* Cs4CuVF8 [I4/mcm]: PBE+U lattice parameter a 6.221 Å, c 29.42 Å
* Hg3S2Se [P3m1], P = 2 GPa: PBE lattice parameter a 4.246 Å, c 10.43 Å, ρ_calc 7.596 g/cm^3, mean distance to the closest neighbouring atom 2.580 Å, distance from mercury to the closest atom in its first coordination shell 2.552 Å, longest Hg–neighbour distance in the first coordination sphere 2.674 Å
* Mg2CdZnO4 [R-3m]: PBEsol lattice parameter a 3.072 Å, c 30.38 Å, ρ_calc 5.825 g/cm^3, mean distance to the closest neighbouring atom 2.149 Å
* Pd2Ag7Cu3Sn4 [Pm], -2.4% [001] uniaxial strain: PBEsol lattice parameter a 5.854 Å, unit-cell edge length b 4.609 Å, c 9.853 Å, ρ_calc 10.20 g/cm^3, mean distance to the closest neighbouring atom 2.766 Å, distance from palladium to the closest atom in its first coordination shell 2.746 Å